DFT results

compound & symmetry & system & theory & remark & result & experimental value \\
\hline
KCaCl3 & Pm-3m & - & optB88-vdW & doubtful & mh* (harmonic average over directions) 1.764 m0 & - \\
hexagonal Ca4NaAsO3 & P-6m2, hexagonal & - & RPBE & - & mh* (harmonic average over directions) 2.517 m0 & - \\
monoclinic ordered SnGe1.5Si0.5N4 & Cm, monoclinic & ε_[001] = +1.2%, uniaxial & PW91 & - & mh* (harmonic average over directions) 0.851 m0 & - \\
monoclinic Ga3B3N5As & Cm, monoclinic & ε_[100] = +0.8%, uniaxial & PBEsol & doubtful & mh* (harmonic average over directions) 0.390 m0 & - \\
defect chalcopyrite mercury gallium selenide & I-4, tetragonal & (110) biaxial strain, ε∥ = -3%, ε⊥ = 0 & WC & - & mh* (harmonic average over directions) 0.227 m0 & - \\
trigonal Te & P3221 & - & r2SCAN+D3(BJ) & - & mh* (harmonic average over directions) 0.123 m0 & hole mass 0.19 m_e \\
rhombohedral AlYN2 & R3m, rhombohedral & - & PBE & - & mh* (harmonic average over directions) 2.275 m0; GH 20.95 GPa; isotropic Young's modulus in the Voigt–Reuss–Hill (VRH) scheme 59.57 GPa; elastic tensor component C11 192.2 GPa; elastic tensor component C12 78.69 GPa & - \\
trigonal LiBS2 (lithium metathioborate) & P3m1, trigonal & ε_[0001] = -2%, uniaxial & LDA & - & mh* (harmonic average over directions) 0.890 m0; total energy per atom referenced to zero strain 2.555 meV per atom; stress along the uniaxial loading direction (positive for tension) -2.742 GPa & - \\
RbPbI2Br & Pmmm & - & LDA & - & mh* (harmonic average over directions) 0.337 m0 & - \\
orthorhombic ordered ZnTe0.5S0.25Se0.25 & Amm2, orthorhombic & - & PBEsol & - & mh* (harmonic average over directions) 0.204 m0 & - \\
orthorhombic CrMoO6 & Amm2, orthorhombic & - & rev-vdW-DF2 & - & mh* (harmonic average over directions) 1.534 m0 & - \\
monoclinic ordered InSbS1.5Te1.5 & Cm, monoclinic & - & LAK & doubtful & mh* (harmonic average over directions) 0.434 m0 & - \\
hexagonal ordered W0.5Mo0.5Te2 & P-6m2, hexagonal & - & PBE+D3(BJ) & doubtful & mh* (harmonic average over directions) 1.389 m0 & - \\
tetragonal ordered Al2BiAs0.5Sb0.5 & P-42m, tetragonal & - & r²SCAN & - & mh* (harmonic average over directions) 0.124 m0; GH 31.65 GPa; isotropic Young's modulus in the Voigt–Reuss–Hill (VRH) scheme 79.43 GPa; elastic tensor component C11 83.11 GPa; elastic tensor component C12 39.74 GPa & - \\
Li5PS4Cl2 & Amm2 & -1.5% uniaxial strain along [010] & TPSS & - & mh* (harmonic average over directions) 1.318 m0 & - \\
wurtz-stannite SnCdLi2S4 & - & biaxially strained by +2.4% in the (001) plane & rev-vdW-DF2 & - & mh* (harmonic average over directions) 0.580 m0 & - \\
monoclinic LiNa5F6 & C2/m, monoclinic & ε_[100] = -0.5%, uniaxial & PBEsol & doubtful & mh* (harmonic average over directions) 2.449 m0 & - \\
HfSnTe4 & I-4 & +2.4% biaxial strain in the (001) plane, other dimensions held & PBE & - & mh* (harmonic average over directions) 0.593 m0; total energy per atom referenced to zero strain 1.488 meV per atom; average in-plane stress (tensile positive) 0.283 GPa & - \\
orthorhombic magnesium germanium nitride & - & ε_[010] = +3%, uniaxial & PBE & - & mh* (harmonic average over directions) 0.555 m0 & - \\
tetragonal NbNaO2S & P4/mmm, tetragonal & 20 GPa & SCAN & - & mh* (harmonic average over directions) 0.221 m0 & - \\
LaB3O6 & C2 & - & PBEsol & - & mh* (harmonic average over directions) 3.468 m0 & - \\
cubic Li2O (lithia) & Pn-3m, cubic & - & PBEsol & - & mh* (harmonic average over directions) 2.101 m0 & - \\
ordered W0.5Mo0.5Se2 & - & 2D sheet & PBEsol & - & mh* (harmonic average over directions) 0.532 m0 & - \\
monoclinic CoK2I4 & P21/m, monoclinic & biaxially strained by +1.6% in the (001) plane & PBEsol & doubtful & mh* (harmonic average over directions) 3.077 m0 & - \\